With RPBE, we obtain for Hf-doped Σ11 (113)[1-10] symmetric tilt grain boundary in fcc Ir (A = 0.86 nm² per solute) (remark: the same calculation in r2SCAN missed its lab check) an E_seg at the most favorable segregation site, relative to a substitutional site in bulk Ir (negative if bound) of -0.32 eV.